orthorhombic Hg2MnTe3 (space group Imm2, #44) by r2SCAN -> magnetic moment 0.00 μB/atom
tetragonal TiSn2O4 (space group P4_2/mbc, #135), temperature: 300 by Boltzmann equation in r²SCAN+U -> average lattice thermal conductivity at 300 K (r2SCAN+U) 4.01 W/(m K), lattice thermal conductivity along the least conductive direction at 300 K (BTE, r2SCAN+U) 2.72 W/(m K), r2SCAN+U Boltzmann-transport phonon thermal conductivity anisotropy factor (highest/lowest direction) at T = 300 K 2.42, average frequency-normalised phonon broadening at 300 K from r2SCAN+U Boltzmann transport calculations 4.01 %, κ_C/(κ_P + κ_C) at T = 300 K (r2SCAN+U phonon BTE) 12.03 %
Ba5SnBr4 (space group I4/m) by r2SCAN -> theoretical density 4.79 g/cm3, energy relative to competing phases 28 meV atom⁻¹, E_coh 3.61 eV per atom, density of states at the Fermi level 0.45 per eV per atom
orthorhombic Sn5Ge (space group Ccce, #68) by r2SCAN -> bulk modulus 44 GPa